Simulation summary

HSE gives Ti2Cr2GaS8 (Imm2) an electronic DOS in a window of about ±0.4 eV centered on the Fermi energy of 0.022 states/eV per atom, an electron spin polarization in an energy window around E<sub>F</sub> of 92.21 % and a largest local magnetic moment (spin contribution) of 2.913 μ_B. r2SCAN+rVV10 predicts that monoclinic NbW<sub>2</sub>S<sub>3</sub>Te<sub>3</sub> (Cm) has an electronic DOS in a window of about ±0.4 eV centered on the Fermi energy of 0.323 states/eV per atom. r²SCAN predicts that L12 ScIr<sub>3</sub> (Pm-3m) has an electronic DOS in a window of about ±0.4 eV centered on the Fermi energy of 0.873 states/eV per atom. r²SCAN gives tetragonal ordered In<sub>0.5</sub>Al<sub>0.5</sub>Se (I4/mcm) an electronic DOS in a window of about ±0.4 eV centered on the Fermi energy of 0.110 states/eV per atom. HSE predicts that Te substituting for S in HfZrCS (P-3m1) (1 in 8) has an electronic DOS in a window of about ±0.4 eV centered on the Fermi energy of 0.175 states/eV per atom. HSE gives Ni substituting for Co in SrY3Co (R-3m) (1 in 7) an electronic DOS in a window of about ±0.4 eV centered on the Fermi energy of 1.037 states/eV per atom. HSE gives Ni-site Fe in hexagonal Ni<sub>3</sub>In (P6<sub>3</sub>/mmc) (1 in 18) an electronic DOS in a window of about ±0.4 eV centered on the Fermi energy of 0.320 states/eV per atom, an electron spin polarization in an energy window around E<sub>F</sub> of -25.52 %, a total spin magnetic moment of the cell of 12.84 μ_B and a largest local magnetic moment (spin contribution) of 3.376 μ_B. r²SCAN predicts that a neutral Cu monovacancy in tetragonal Ba<sub>2</sub>Cu<sub>2</sub>CoO<sub>2</sub>S<sub>2</sub> (I4/mmm) (36-atom cell) has an electronic DOS in a window of about ±0.4 eV centered on the Fermi energy of 0.259 states/eV per atom, a total spin magnetic moment of the cell of 11.47 μ_B and a largest local magnetic moment (spin contribution) of 2.460 μ_B. r²SCAN predicts that Y-site La in orthorhombic Y<sub>2</sub>Rh<sub>3</sub>PdGa<sub>4</sub> (C222) (1 in 6) has an electronic DOS in a window of about ±0.4 eV centered on the Fermi energy of 0.526 states/eV per atom. HSE predicts that a neutral Pd monovacancy (next to 12 Pd) in cubic RuPd<sub>7</sub> (Fm-3m) (32-atom cell) has an electronic DOS in a window of about ±0.4 eV centered on the Fermi energy of 1.070 states/eV per atom. HSE gives a neutral Sc monovacancy (14-fold site) in monoclinic Sc<sub>3</sub>Rh<sub>7</sub>P<sub>4</sub> (C2/m) (28-atom cell) an electronic DOS in a window of about ±0.4 eV centered on the Fermi energy of 0.356 states/eV per atom. GGA-PBEsol predicts that As-site Ga in trigonal Y<sub>6</sub>MnAs<sub>2</sub> (P31m) (1 in 6) has an electronic DOS in a window of about ±0.4 eV centered on the Fermi energy of 0.923 states/eV per atom, an electron spin polarization in an energy window around E<sub>F</sub> of 2.13 %, a total spin magnetic moment of the cell of 1.291 μ_B and a largest local magnetic moment (spin contribution) of 2.206 μ_B. HSE gives a neutral Rh vacancy in Ca2Rh (I4/mcm) (24-atom cell) an electronic DOS in a window of about ±0.4 eV centered on the Fermi energy of 0.455 states/eV per atom. DFT-LDA predicts that tetragonal MgCoNi<sub>2</sub>N (P4/mmm) has an electronic DOS in a window of about ±0.4 eV centered on the Fermi energy of 0.738 states/eV per atom, an electron spin polarization in an energy window around E<sub>F</sub> of -15.03 % and a largest local magnetic moment (spin contribution) of 0.934 μ_B. HSE predicts that a neutral In antisite on the Cu site in tetragonal YCuIn<sub>5</sub> (P4/mmm) (28-atom cell) has an electronic DOS in a window of about ±0.4 eV centered on the Fermi energy of 0.320 states/eV per atom. HSE predicts that orthorhombic Rh<sub>5</sub>Ge<sub>3</sub> (Pbam) has an electronic DOS in a window of about ±0.4 eV centered on the Fermi energy of 0.397 states/eV per atom. r²SCAN gives orthorhombic Ni<sub>6</sub>GaAl<sub>5</sub> (Cmmm) an electronic DOS in a window of about ±0.4 eV centered on the Fermi energy of 0.443 states/eV per atom. r²SCAN predicts that tetragonal Hf<sub>2</sub>TiOs (P4/mmm) has an electronic DOS in a window of about ±0.4 eV centered on the Fermi energy of 1.029 states/eV per atom. GGA-PBEsol predicts that tetragonal Hf<sub>2</sub>Pd<sub>9</sub>Bi (P4/mmm) has an electronic DOS in a window of about ±0.4 eV centered on the Fermi energy of 0.315 states/eV per atom. BEEF-vdW gives a neutral Ru monovacancy in cubic Nb<sub>6</sub>RuAu (Pm-3) (32-atom cell) an electronic DOS in a window of about ±0.4 eV centered on the Fermi energy of 1.022 states/eV per atom. DFT-LDA predicts that a neutral La monovacancy (8-fold site) in tetragonal ordered Mg<sub>0.75</sub>Zn<sub>0.25</sub>La (P4/mmm) (32-atom cell) has an electronic DOS in a window of about ±0.4 eV centered on the Fermi energy of 1.036 states/eV per atom. GGA-PBEsol gives a neutral Nb vacancy in NbCuSe2 (P63mc) (32-atom cell) an electronic DOS in a window of about ±0.4 eV centered on the Fermi energy of 0.298 states/eV per atom. HSE06+D3(BJ) predicts that trigonal ordered TiMoS<sub>2.5</sub>Se<sub>1.5</sub> (P3m1) has an electronic DOS in a window of about ±0.4 eV centered on the Fermi energy of 0.112 states/eV per atom. GGA-PBEsol predicts that Co-site Mo in γ′-TaCo<sub>3</sub> (1 in 24) has an electronic DOS in a window of about ±0.4 eV centered on the Fermi energy of 1.064 states/eV per atom. rev-vdW-DF2 gives P substituting for N in Y2InN (R-3m) (1 in 7) an electronic DOS in a window of about ±0.4 eV centered on the Fermi energy of 0.549 states/eV per atom. GGA-PBEsol predicts that Mo-site Nb (8-fold site) in tetragonal TaMo<sub>4</sub> (I4/mmm) (1 in 20) (remark: doubtful: the average over energy may be far from the value at the Fermi level itself, and can even change the other way) has an electronic DOS in a window of about ±0.4 eV centered on the Fermi energy of 0.478 states/eV per atom. r²SCAN gives Ti-site Ag in hexagonal Ti<sub>2</sub>GaN (P6<sub>3</sub>/mmc) (1 in 16) an electronic DOS in a window of about ±0.4 eV centered on the Fermi energy of 0.389 states/eV per atom. r²SCAN predicts that Cd-site Cu in monteponite (CdO) (1 in 16) has an electronic DOS in a window of about ±0.4 eV centered on the Fermi energy of 0.094 states/eV per atom, an electron spin polarization in an energy window around E<sub>F</sub> of -9.53 %, a total spin magnetic moment of the cell of 1.016 μ_B and a largest local magnetic moment (spin contribution) of 0.652 μ_B. SOGGA11 gives tetragonal ordered Ba<sub>0.5</sub>Sr<sub>0.5</sub>Zn (P4/mmm) an electronic DOS in a window of about ±0.4 eV centered on the Fermi energy of 0.799 states/eV per atom. HSE gives a neutral Hf monovacancy (site 1 of 4) in triclinic Hf<sub>4</sub>Zr<sub>3</sub>C<sub>2</sub>N<sub>5</sub> (P1) (42-atom cell) an electronic DOS in a window of about ±0.4 eV centered on the Fermi energy of 0.181 states/eV per atom. HSE gives monoclinic Ta<sub>5</sub>Bi (P2/m) an electronic DOS in a window of about ±0.4 eV centered on the Fermi energy of 0.514 states/eV per atom. r2SCAN+SOC gives Si-site Ga in orthorhombic W<sub>2</sub>Si (Fddd) (1 in 12) an electronic DOS in a window of about ±0.4 eV centered on the Fermi energy of 0.476 states/eV per atom.